- TiGe₂O₆ (space group Pbcn): r²SCAN formation energy from the elements -2.29 eV atom⁻¹
- Sn₂RbF₅ (space group P2₁/m): r2SCAN+rVV10 formation energy from the elements -2.59 eV atom⁻¹
- Al₃Pt₂RuTh₃ (space group P6̄2m): r²SCAN formation energy from the elements -1.01 eV atom⁻¹
- PtCs₃F (space group Cmcm): r²SCAN formation energy from the elements -1.18 eV atom⁻¹
- VLiSi₂O₆ clinopyroxene (space group C2/c): GGA-PBE formation energy from the elements -2.54 eV atom⁻¹
- Mg₃BaTe₄ (space group I4̄2m): r²SCAN formation energy from the elements -1.21 eV atom⁻¹
- Nb2BS2 (space group R-3m): GGA-PBE formation energy from the elements -0.80 eV atom⁻¹
- AuCl₂ (space group P1̄): r2SCAN+D4 formation energy from the elements -0.42 eV atom⁻¹
- Sc4FeOsTl2 (space group P4/mmm): r²SCAN formation energy from the elements -0.34 eV atom⁻¹
- Cr₂F₇ (space group P1̄): r²SCAN formation energy from the elements -2.83 eV atom⁻¹
- MgSiF₆·2H₂O (space group P1̄): r2SCAN+rVV10 formation energy from the elements -2.55 eV atom⁻¹
- Cr₂ZrB₆ (space group P6/mmm), spin polarisation off: r²SCAN formation energy from the elements -0.46 eV atom⁻¹
- CuKO₂ (space group Cmcm): GGA-PBE formation energy from the elements -1.02 eV atom⁻¹
- VCrFeO₇ (space group R3): PBE+U formation energy from the elements -1.94 eV atom⁻¹
- VMgICl₃ (space group C2/m): r2SCAN+U formation energy from the elements -1.65 eV atom⁻¹
- AlZr₂ (space group Fddd): r²SCAN formation energy from the elements -0.34 eV atom⁻¹